Calculated properties

r²SCAN predicts that K3TaSe6 in P1 has an E_f of -1.02 eV/atom.